DFT results

Compound; Symmetry; System; Functional; Remark; Result; measured
BeZnS2(11-20) surface; R3m; d_slab = 5.4 Å; PET-OMat-S (machine-learned potential); -; surface energy per unit area 0.44 J/m²; -
rock-salt NaCl; Fm-3m; neutral interstitial Li (Li_{i}), 32-atom simulation cell, Na-rich chemical potentials; PBEsol; -; defect formation energy 1.82 eV; -
ScInF6(10-10) surface; R-3; d_slab = 4.9 Å; PBE; doubtful: the cells may differ in a second way, such as a distortion that only some of them made, so their differences needn't come from the stated change; VBM depth below vacuum 9.27 eV; -
CsBa2PI2; P-6m2; S atom occupying an I lattice site (SI), 1 in every 8 substituted; LDA; -; energy of substitution 1.16 eV; -
GeSiO4; P21/c; (001) surface, 7.0 Å film; PBE; -; conduction band minimum below the vacuum level 4.27 eV; -
Hf4PdCd; C2/m; -; PBE; -; N(E) within ~0.2 eV of E_F 0.515 states/eV per atom; -
Hg7S2Te5; Cm; -; Stillinger-Weber (force field); -; cell volume per atom 31.0 Å³/atom; -
YCI; -; Sc atom occupying an Y lattice site (ScY) in a sheet, 1 in every 8 substituted; PBE; -; energy of substitution 0.47 eV; -
3R-GaSe; -; neutral Se antisite on the Ga site (SeGa) (site 2 of 2), 28-atom simulation cell, -1% equibiaxial strain parallel to (0001); LDA; -; "total magnetization of the cell 0.998 Bohr magnetons; maximum local spin moment 0.355 Bohr magnetons"; -
Li3MnO2F2; Cmmm; Ni atom occupying a Mn lattice site (NiMn), 1 in every 4 substituted; PBEsol; -; "lattice parameter along the a axis 5.675 angstrom; length of lattice vector b 8.671 angstrom; length of lattice vector c 2.775 angstrom; average bond length at the dopant site (4 nearest neighbors) 1.880 angstrom; ΔV_atom/V_atom -1.268 %"; -
InAlO3; P63/mmc; neutral In vacancy (VIn), supercell size: 30 atoms; PBE; -; "average nearest-neighbor outward relaxation at the defect site 0.233 angstrom; max. displacement of host atoms 0.234 angstrom"; -
TiSnTe4; P3m1; Nb atom occupying a Ti lattice site (NbTi), 1 in every 4 substituted; PBE+D3(BJ); -; N(E) within ~0.4 eV of E_F 0.633 states/eV per atom; -
MnFeCo2; Imm2; (010) surface, 8.0 Å film; MEAM (force field); -; surface energy per unit area 2.05 J/m²; -
NbWMo(010) surface; Fmm2; d_slab = 6.8 Å; PBE; doubtful: it includes the strain energy of another functional's geometry; surface energy per unit area 2.91 J/m²; -
In4Ga4As4Bi3Sb; R3m; -; LDA; -; formation energy from the elements -0.11 eV atom⁻¹; -
thortveitite-type Mn2V2O7(010) surface; -; d_slab = 12.8 Å; r2SCAN; -; VBM depth below vacuum 5.21 eV; Mn2V2O7 (phase not stated): ionisation energy 5.5 eV (film, n-type, undoped, UPS)
Zn4S3Te; Amm2; -; PET-MAD-S 1.6 (machine-learned potential); -; "G_VRH 30.46 GPa; VRH Young's modulus 79.11 GPa; Poisson's ratio ν_H in the Hill approximation 0.299; longitudinal sound speed in the polycrystalline material 4.785 km s⁻¹; transverse acoustic velocity v_T in polycrystalline form 2.564 km s⁻¹; θ_D from the mean sound velocity 305.4 K"; -
HfWO4; Cmmm; -; WC; -; N(E) within ~0.4 eV of E_F 0.637 states/eV per atom; -
inverse Heusler Mn2RuSi; F-43m; -; PBE; doubtful; "N(E) within ~0.4 eV of E_F 0.490 states/eV per atom; spin polarisation in the vicinity of the Fermi level 78.81 %; maximum local spin moment 2.647 Bohr magnetons"; -
Mg14SiGeN12; I222; -; PET-OMAD-S (machine-learned potential); -; cell volume per atom 11.6 Å³/atom; -
SnGeSe2; Pmc21; sheet, 3 layers; rev-vdW-DF2; -; energy of cleavage 0.52 J/m²; -
TaNbTiVO8; Cm; -; HSE06; -; maximum local spin moment 1.420 Bohr magnetons; -
Cd3Hg2Te5; R3m; -; PBE; -; formation energy from the elements -0.34 eV atom⁻¹; -
Sr5CdO6; Pmmm; neutral Sr vacancy (VSr) (site 1 of 3), supercell size: 24 atoms, reference: pure elements; PET-OMat-S (machine-learned potential); -; defect formation energy 7.70 eV; -